Crystal	System	Theory	Remark	Maximum total electron ionization cross section σ_max [Å²]	Electron energy at the ionization cross section maximum [eV]
gaseous BBr3(thf)	name: tribromo(tetrahydrofuran)boron	binary-encounter-Bethe (BEB) theory on Hartree-Fock orbitals with an ωB97M-V threshold	not checked against measurements	24.3	70